- m-HfO2, complex of Lu incorporated on the Hf sublattice and La incorporated on the Hf sublattice, -1 charge state, S = 1/2, symmetry close to C1: r²SCAN on HSE06 geometries (remark: this charge is never the stable one) net spin on all the Hf atoms -0.01 electrons, net spin on all the La atoms 0.03 electrons, net spin on all the Lu atoms 0.00 electrons, net spin on all the O atoms 0.98 electrons